{"compound": "the transition state of the gas-phase silylation VCl4 + SiH4 → V(SiH3)Cl3 + HCl", "system": "doublet path", "method": "ωB97X-D3(BJ)", "breaking V–Cl bond length [Å]": 2.42, "Mayer bond order of the scissile vanadium–chlorine bond": 0.67, "breaking H–Si bond length [Å]": 1.87, "Mayer bond order of the scissile hydrogen–silicon bond": 0.22, "r_V–Si (forming bond) [Å]": 2.67, "Mayer bond order of the forming V-Si bond": 0.66}
{"compound": "reactant-side complex (gas-phase ligand exchange, VOCl3 + AlI3 → VOCl2I + AlClI2)", "system": "spin-zero state", "method": "ωB97X-D3(BJ)", "V–Cl separation for the bond that undergoes scission in the reaction [Å]": 2.08, "V-Cl MBO (bond broken on reaction)": 1.26, "Al–I separation for the bond that undergoes scission in the reaction [Å]": 2.47, "Al-I MBO (bond broken on reaction)": 1.13, "V–I distance (bond formed in the reaction) [Å]": 3.98, "V-I Mayer bond order (bond formed by the reaction)": 0.07}
{"compound": "reactant complex (RC) for VCl4 + CH3CH(CH3)OH → V(CH3CH(CH3)O)Cl3 + HCl (protolysis, gas phase)", "system": "multiplicity = 2", "method": "ωB97X-D3(BJ)", "V–Cl separation for the bond that undergoes scission in the reaction [Å]": 2.18, "V-Cl MBO (bond broken on reaction)": 1.06, "H–O separation for the bond that undergoes scission in the reaction [Å]": 0.97, "H-O MBO (bond broken on reaction)": 0.94, "V–O distance (bond formed in the reaction) [Å]": 2.12, "V-O Mayer bond order (bond formed by the reaction)": 0.34}